- adsorbate-free Pt(111), one impact of a neutral 4 eV Xe atom, polar angle of incidence 45°, impact parameters of 1.37 Å and 0.74 Å with respect to two first-layer Pt atoms, surface temperature 0 K, depth counted downward from the top host atom: r2SCAN molecular dynamics (remark: one trajectory, not a mean) kinetic energy of the slab (at 430.3 fs) 0.58 eV
- Si(100)-(2×1), with one Br on each dimer atom, one impact of a neutral 15 eV Ar atom, incident along the normal, aimed at a point 0.1 Å from the middle of the widest gap between the top atoms, on a line that passes 1.90 Å from Si 1.2 Å below the top and 0.15 Å from Si 2.5 Å below the top, slab at 0 K, depths below the host's highest atom, negative above it: r2SCAN molecular dynamics (remark: the total energy wasn't well conserved; one trajectory, not a mean) kinetic energy of the slab (at 1.3 fs) 0.00 eV, kinetic energy of the slab (at 8.9 fs) 0.00 eV, kinetic energy of the slab (at 16.6 fs) 0.00 eV, kinetic energy of the slab (at 24.4 fs) 0.02 eV, kinetic energy of the slab (at 32.5 fs) 0.09 eV, kinetic energy of the slab (at 40.8 fs) 0.29 eV